Simulation summary

[r2SCAN+rVV10] hydroxylated monoclinic ZrO2(-111) with terminal OH at 2.3, bridging OH at 2.3 and H2O at 2.3 per nm², etch step HF(g) → F (on 1 Zr) + H (on 1 O) (HF splitting its H-F bond, starting over Zr and O), periodic slab with a lateral area of 1.33 nm²: μ⊥(products adsorbed) − μ⊥(initial surface) per cell, positive toward the vacuum = -0.13 e Å
[r2SCAN+rVV10] Si(100)-(2×1), with one H on each dimer atom, reaction Si-H* + Sn(iPr)(NMe2)3 → Si-Sn(iPr)(NMe2)2* + HNMe2 (ligand exchange on a hydrogen-ended surface), 1.18 nm² cell: Δμz per cell at the TS relative to the surface before reaction (z along the outward normal) = 0.79 e Å, Hirshfeld charge Q_Hirsh (reacting Si, TS) = -0.04 e, Hirshfeld charge Q_Hirsh (reacting H, TS) = -0.01 e, Hirshfeld charge Q_Hirsh (reacting Sn, TS) = 0.63 e, Hirshfeld charge Q_Hirsh (reacting N, TS) = -0.12 e, Δμz per cell (z outward, surface after the step minus surface before, any gaseous product removed) = 0.15 e Å
[r2SCAN+rVV10] AlN(10-10), otherwise clean, reaction C2H5* + H* → C2H6(g) (recombinative desorption) at two top atoms that face each other across a trough (Al-C2H5 and N-H), periodic cell with a 1.23 nm² cross section (remark: the saddle covers only part of the step): Δμz per cell at the TS relative to the surface before reaction (z along the outward normal) = 0.27 e Å
[r2SCAN+rVV10] (100)-oriented germanium (2×1 surface, 1 OH + 1 H on each dimer, all OH on one side of the dimer row), etch step (*Ge)2(*GeH)Ge(OH) + HBr(g) → (*Ge)(*GeH)GeBr(OH) + *GeH (HBr breaking the Ge-Ge back bond), the Ge whose 2.44 Å bond is severed, initially bonded to O (1.80 Å) and Ge (2.44, 2.45, 2.52 Å), simulation cell of 1.28 nm²: Δμ per cell along the outward normal (final minus initial surface, any gaseous product removed) = -0.22 e Å
[r2SCAN+rVV10] Al0.5Ga0.5N(0001) covered with H, reaction H* + H* → H2(g) (recombinative desorption) at two neighbouring top atoms (Ga-H and Ga-H), θ(H) = 3/4 of atop sites, 1.02 nm² surface cell (remark: one random arrangement of the alloy): Δμz per cell at the TS relative to the surface before reaction (z along the outward normal) = 0.09 e Å, Δμz per cell (z outward, surface after the step minus surface before, any gaseous product removed) = 0.06 e Å
[r2SCAN+rVV10] β-Si3N4(0001) with 6.0 NH2 and 6.0 NH per nm², etch step (*N)2SiF2 + CHF3(g) → (*N)SiF3 + *N(CHF2) (CHF3 breaking the Si-N back bond; once the site has reacted with 1 HF; the site also has a dative bond to *NH2), 1.50 nm² cell: μ⊥(products adsorbed) − μ⊥(initial surface) per cell, positive toward the vacuum = -0.23 e Å
[r2SCAN+rVV10] amorphous Al2O3 with no adsorbates or capping groups, etch step *AlF + HF(g) → *AlF-F + H (on 1 O) (HF splitting its H-F bond; once the site has reacted with 1 HF), at a site with one Al that starts bonded to F at 1.66, O at 1.71, O at 1.79 and O at 1.83 Å, 1.11 nm² cell (remark: one patch of a glass that a learned potential made): μ⊥(products adsorbed) − μ⊥(initial surface) per cell, positive toward the vacuum = -0.36 e Å
[r2SCAN+rVV10] clean GaAs(110), etch step (*As)2(*AsH)GaBr → the surface without it + GaBr(g) (GaBr leaving; once the site has reacted with 1 HBr), periodic slab with a lateral area of 1.35 nm²: Δμ per cell along the outward normal (final minus initial surface, any gaseous product removed) = 0.22 e Å